Calculated properties

compound & system & method & remark & surface reaction barrier starting from the adsorbed state [eV] \\
\hline
pristine W(110) & reaction [C4H10O3Si]H* + MoCl5 → [C4H10O3Si]MoCl4* + HCl at a full inhibitor layer of butyltrihydroxysilane (bound by Si(nBu)(OH)3 → SiC4H11O3* + ½ H2; 5.4 per nm²), lateral cell area: 1.48 nm² & optB88-vdW//r²SCAN+rVV10 & not checked against measurements; from a constrained structure, not a true saddle; the adsorbed precursor is ionized, so this holds only at about one per cell & 2.51 \\